Computed values

a bilayer of PtSSe (Se-Pt-S from the bottom) on PtSe2 with its upper layer shifted 5/6 of the cell's long diagonal from AbC CbA stacking, sites lettered from the bottom, anions in capitals, strained to a common lattice, AbC AcB is at 1/3; r²SCAN+rVV10 (remark: not checked against measurements); energy relative to AbC AcB stacking 66.10 meV per unit cell; interlayer spacing between the facing atomic planes 3.537 Å; electrostatic potential step (vacuum above minus below) -727.2 mV
bilayer of PtSSe (S-Pt-Se from the bottom) midway between AbC AcB and AbC BaC stacking, bottom-up stacking notation, uppercase anions; DFT-LDA (remark: not checked against measurements); energy relative to AbC AcB stacking 25.59 meV per unit cell; interlayer spacing between the facing atomic planes 2.786 Å; electrostatic potential step (vacuum above minus below) 1111.2 mV
AP-stacked MgCl2-on-SnS2 bilayer at 50% of the way from AbC AcB to AbC BaC stacking, sites labeled bottom to top, uppercase for anions and lowercase for cations, strained to the same lattice parameter; optB86b-vdW (remark: not checked against measurements); energy relative to AbC AcB stacking 11.74 meV per unit cell; interlayer spacing between the facing atomic planes 3.199 Å; electrostatic potential step (vacuum above minus below) 95.7 mV
an antiparallel bilayer of CdCl2 on SnSe2 in AbC CbA stacking, sites lettered from the bottom, anions in capitals, strained to a common lattice; DFT-LDA (remark: not checked against measurements); energy relative to AbC AcB stacking 53.35 meV per unit cell; interlayer spacing between the facing atomic planes 3.655 Å; electrostatic potential step (vacuum above minus below) 49.2 mV